Compound  System  Functional  Remark  Result
an isolated pair of neutral Rb and Bi atoms  lowest electronic state found, head-on collision, by centre-of-mass energy  scalar-relativistic Hartree-Fock  not checked against measurements  internuclear separation at closest approach for E = 300 eV 0.996 angstrom; internuclear separation at closest approach for E = 1000 eV 0.735 angstrom; internuclear separation at closest approach for E = 3000 eV 0.531 angstrom
Al0.75Sc0.25N:La (8.33 cat%), layered hexagonal structure with the layers fixed flat  lattice-matched in plane to wurtzite (0001), biaxially strained by +1%, one SQS supercell (Al32Sc12La4N48)  HSE06 on r²SCAN+rVV10 geometries  not checked against measurements  highest occupied eigenvalue with the wurtzite film's set to zero (anion alignment) 0.76 eV; conduction-band edge referenced to that of the wurtzite film, with anion-site alignment -0.44 eV
normal-density SiO2 continuous random network generated by bond switching  reaction Si-O + NH3 → Si-NH2 + H-O of one molecule with one Si-O bond, one site picked for a low-lying product, d(Si–O) = 1.64 Å, ∠Si–O–Si = 143°, attacked Si bound to 4 O, leaving O to 2 Si  transition-state theory on r²SCAN+rVV10  not checked against measurements; the glass is a bond-switching model; may be several orders of magnitude too high; rough, as the saddle's unstable mode wasn't resolved; no tunnelling or back reaction  intrinsic rate constant at 25 °C with the molecule in place at the bond (log10 of the value in s⁻¹) -8.8; log10(r/s⁻¹) for the per-bond rate r at 25 °C and an equilibrium gas pressure of 1 bar -8.9
silyl-transfer reaction TaBr5 + Si2H6 → Ta(SiH3)Br4 + SiH3Br in the gas phase  -  ωB97X-D3(BJ)  -  S(products) − S(reactants) at 298 K and 1 bar 11.8 J/(mol K); zero-point energy correction to the reaction enthalpy 2.9 kJ mol⁻¹